First-principles data

Within our DFT code (r2SCAN, Freysoldt), HfO2:Sn with a 3-fold VO beside the dopant (Δμ(O) = −3 eV) is found to have a trap depth of the first electron of 2.06 eV, an optical depth of the first trapped electron of 3.59 eV, an effective correlation energy U of -0.531 eV and an Eb of 0.379 eV.

Within VASP (PBEsol, Makov-Payne), ZrO2:Sr with a 3-fold VO beside the dopant (Δμ(O) = −4.5 eV) is found to have a trap depth of the first electron of 0.636 eV, an effective correlation energy U of 0.692 eV and an Eb of 1.50 eV.

Within our DFT code (r2SCAN, Freysoldt), four-coordinate vacancy with Ti and Mg neighbors in Y2O3 (Δμ(O) = −2 eV) is found to have a trap depth of the first electron of 1.83 eV, an effective correlation energy U of 0.509 eV and an Eb of 1.77 eV.